Computed values

* Mo2GaB (P63/mmc): r2SCAN number of electrons in occupied 4d states per Mo atom 5.2, E_F-referenced center of mass of the occupied Mo 4d partial DOS -3.05 eV, number of electrons in occupied 4s states per Ga atom 1.1, E_F-referenced center of mass of the occupied Ga 4s partial DOS -6.63 eV, number of electrons in occupied 4p states per Ga atom 2.0, E_F-referenced center of mass of the occupied Ga 4p partial DOS -3.25 eV
* orthorhombic GaCu3Y4 (Pmm2, orthorhombic): r2SCAN number of electrons in occupied 4d states per Y atom 2.1, E_F-referenced center of mass of the occupied Y 4d partial DOS -1.76 eV, number of electrons in occupied 3d states per Cu atom 9.7, E_F-referenced center of mass of the occupied Cu 3d partial DOS -3.29 eV, number of electrons in occupied 4s states per Ga atom 1.2, E_F-referenced center of mass of the occupied Ga 4s partial DOS -6.36 eV
* C10H14N2O5 (P1): r2SCAN+rVV10 number of electrons in occupied 2p states per N atom 3.5, centroid of the occupied N 2p PDOS (E_VBM = 0) -5.89 eV
* orthorhombic MnZnSiO4 (Cmcm, orthorhombic): r2SCAN+U number of electrons in occupied 3d states per Zn atom 9.9, centroid of the occupied Zn 3d PDOS (E_VBM = 0) -5.81 eV, number of electrons in occupied 3d states per Mn atom 5.2, centroid of the occupied Mn 3d PDOS (E_VBM = 0) -2.26 eV, number of electrons in occupied 3p states per Si atom 0.9, centroid of the occupied Si 3p PDOS (E_VBM = 0) -5.67 eV
* cubic Be4AuCu (F-43m, cubic): r2SCAN number of electrons in occupied 3d states per Cu atom 9.7, E_F-referenced center of mass of the occupied Cu 3d partial DOS -3.48 eV, number of electrons in occupied 5d states per Au atom 9.4, E_F-referenced center of mass of the occupied Au 5d partial DOS -6.23 eV
* hexagonal In6IrGe2 (P-62m, hexagonal): r2SCAN number of electrons in occupied 5d states per Ir atom 8.2, E_F-referenced center of mass of the occupied Ir 5d partial DOS -2.70 eV, number of electrons in occupied 5s states per In atom 1.2, E_F-referenced center of mass of the occupied In 5s partial DOS -5.10 eV, number of electrons in occupied 5p states per In atom 1.7, E_F-referenced center of mass of the occupied In 5p partial DOS -4.20 eV
* monoclinic CdSiO3 (P2_1/c, monoclinic): r2SCAN number of electrons in occupied 4d states per Cd atom 9.9, centroid of the occupied Cd 4d PDOS (E_VBM = 0) -5.85 eV, number of electrons in occupied 3p states per Si atom 0.9, centroid of the occupied Si 3p PDOS (E_VBM = 0) -4.27 eV, number of electrons in occupied 2p states per O atom 5.2, centroid of the occupied O 2p PDOS (E_VBM = 0) -2.54 eV
* triclinic Pt2Pd6Ge (P-1, triclinic): r2SCAN number of electrons in occupied 4p states per Ge atom 2.6, E_F-referenced center of mass of the occupied Ge 4p partial DOS -4.57 eV
* hexagonal Rh3SrB2 (P6/mmm, hexagonal): r2SCAN number of electrons in occupied 4d states per Rh atom 8.3, E_F-referenced center of mass of the occupied Rh 4d partial DOS -3.24 eV, number of electrons in occupied 2p states per B atom 2.4, E_F-referenced center of mass of the occupied B 2p partial DOS -4.37 eV
* trigonal Ni2Se3 (P-31c, trigonal): r2SCAN number of electrons in occupied 3d states per Ni atom 8.6, E_F-referenced center of mass of the occupied Ni 3d partial DOS -2.56 eV, number of electrons in occupied 4p states per Se atom 4.4, E_F-referenced center of mass of the occupied Se 4p partial DOS -3.89 eV
* rhombohedral InAg2CsCl6 (R3, rhombohedral): r2SCAN+rVV10 number of electrons in occupied 5p states per Cs atom 6.0, centroid of the occupied Cs 5p PDOS (E_VBM = 0) -7.12 eV, number of electrons in occupied 4d states per Ag atom 9.9, centroid of the occupied Ag 4d PDOS (E_VBM = 0) -1.90 eV, number of electrons in occupied 5s states per In atom 0.8, centroid of the occupied In 5s PDOS (E_VBM = 0) -7.12 eV
* tetragonal Sn4AuRh3La2 (P-4m2, tetragonal): r2SCAN number of electrons in occupied 5d states per Au atom 9.6, E_F-referenced center of mass of the occupied Au 5d partial DOS -5.20 eV, number of electrons in occupied 5s states per Sn atom 1.3, E_F-referenced center of mass of the occupied Sn 5s partial DOS -7.81 eV, number of electrons in occupied 5p states per Sn atom 2.7, E_F-referenced center of mass of the occupied Sn 5p partial DOS -2.98 eV
* monoclinic SnTlCsSe2 (C2/m, monoclinic): r2SCAN+rVV10 number of electrons in occupied 5p states per Cs atom 5.9, centroid of the occupied Cs 5p PDOS (E_VBM = 0) -8.79 eV, number of electrons in occupied 6s states per Tl atom 1.8, centroid of the occupied Tl 6s PDOS (E_VBM = 0) -4.81 eV, number of electrons in occupied 6p states per Tl atom 1.1, number of electrons in occupied 5s states per Sn atom 1.7
* tetragonal NaFrS (P4/nmm, tetragonal): r2SCAN+rVV10 number of electrons in occupied 3p states per S atom 5.4, centroid of the occupied S 3p PDOS (E_VBM = 0) -0.56 eV
* trigonal Nb6LuCsCl18 (P-31c, trigonal): r2SCAN number of electrons in occupied 5p states per Cs atom 6.0, centroid of the occupied Cs 5p PDOS (E_VBM = 0) -8.91 eV, number of electrons in occupied 5d states per Lu atom 1.6, number of electrons in occupied 4f states per Lu atom 14, centroid of the occupied Lu 4f PDOS (E_VBM = 0) -5.50 eV, number of electrons in occupied 4d states per Nb atom 3.8
* Ba8AsP3I4 (R-3m): r2SCAN+rVV10 number of electrons in occupied 5p states per Ba atom 6.0, centroid of the occupied Ba 5p PDOS (E_VBM = 0) -12.78 eV, number of electrons in occupied 4s states per As atom 1.8, centroid of the occupied As 4s PDOS (E_VBM = 0) -8.24 eV, number of electrons in occupied 4p states per As atom 5.0, centroid of the occupied As 4p PDOS (E_VBM = 0) -0.28 eV
* monoclinic NbHf2Mg3N6 (C2/m, monoclinic): r2SCAN number of electrons in occupied 5d states per Hf atom 2.1, E_F-referenced center of mass of the occupied Hf 5d partial DOS -5.12 eV, number of electrons in occupied 4d states per Nb atom 3.1, E_F-referenced center of mass of the occupied Nb 4d partial DOS -4.86 eV, number of electrons in occupied 2p states per N atom 4.4, E_F-referenced center of mass of the occupied N 2p partial DOS -4.48 eV
* orthorhombic Au3NaCs4 (Pmm2, orthorhombic): r2SCAN number of electrons in occupied 5p states per Cs atom 6.0, E_F-referenced center of mass of the occupied Cs 5p partial DOS -10.45 eV, number of electrons in occupied 5d states per Au atom 9.9, E_F-referenced center of mass of the occupied Au 5d partial DOS -3.80 eV
* hexagonal V6ScGe6 (P6/mmm, hexagonal): r2SCAN number of electrons in occupied 3d states per Sc atom 2.0, E_F-referenced center of mass of the occupied Sc 3d partial DOS -1.85 eV, number of electrons in occupied 3d states per V atom 4.0, E_F-referenced center of mass of the occupied V 3d partial DOS -1.74 eV, number of electrons in occupied 4s states per Ge atom 1.4, E_F-referenced center of mass of the occupied Ge 4s partial DOS -8.83 eV
* orthorhombic In5La (Immm, orthorhombic): r2SCAN number of electrons in occupied 5d states per La atom 2.4, E_F-referenced center of mass of the occupied La 5d partial DOS -2.29 eV, number of electrons in occupied 4f states per La atom 0.2, E_F-referenced center of mass of the occupied La 4f partial DOS -1.24 eV, number of electrons in occupied 5s states per In atom 1.2, E_F-referenced center of mass of the occupied In 5s partial DOS -5.19 eV
* cubic ZnAuRhSc (F-43m, cubic): r2SCAN number of electrons in occupied 3d states per Zn atom 10, E_F-referenced center of mass of the occupied Zn 3d partial DOS -7.43 eV
* tetragonal Yb2CaSbBr3 (P4/mmm, tetragonal): r2SCAN+rVV10 number of electrons in occupied 5d states per Yb atom 1.3, centroid of the occupied Yb 5d PDOS (E_VBM = 0) -4.69 eV, number of electrons in occupied 4f states per Yb atom 13.9, centroid of the occupied Yb 4f PDOS (E_VBM = 0) -0.21 eV, number of electrons in occupied 5s states per Sb atom 1.4, centroid of the occupied Sb 5s PDOS (E_VBM = 0) -9.80 eV
* hexagonal Al13Au9Y4 (P-6m2, hexagonal): r2SCAN number of electrons in occupied 4d states per Y atom 2.1, E_F-referenced center of mass of the occupied Y 4d partial DOS -2.48 eV, number of electrons in occupied 5d states per Au atom 9.5, E_F-referenced center of mass of the occupied Au 5d partial DOS -6.01 eV, number of electrons in occupied 3p states per Al atom 2.4, E_F-referenced center of mass of the occupied Al 3p partial DOS -3.88 eV
* monoclinic SnGa2Ag2 (C2/m, monoclinic): r2SCAN number of electrons in occupied 4d states per Ag atom 9.8, E_F-referenced center of mass of the occupied Ag 4d partial DOS -5.42 eV, number of electrons in occupied 4s states per Ga atom 1.3, E_F-referenced center of mass of the occupied Ga 4s partial DOS -6.19 eV, number of electrons in occupied 4p states per Ga atom 2.2, E_F-referenced center of mass of the occupied Ga 4p partial DOS -4.05 eV